{"formula": "Zr5Sn3B", "sg": "P6_3/mcm", "xc": "DFT-r2SCAN", "plasma energy ħω_p [eV]": 2.69, "square root of the mean-square Fermi velocity [×10⁵ m/s]": 3.28, "ρ_0 × λ [×10⁻¹⁶ Ω m²]": 24.2, "minimum plasma energy ħω_p [eV]": 1.84, "highest plasma frequency ω_p in any direction [eV]": 3.86, "figure of merit ρλ along the optimal transport axis [×10⁻¹⁶ Ω m²]": 12.4}